Formula & Symmetry & Theory & Density [g/cm³] & Energy above competing phases [meV/atom] & Cohesive energy [eV/atom] \\
\hline
monoclinic EuPO₃F & P2₁/m & r2SCAN+rVV10 & 5.40 & 124 & 5.62 \\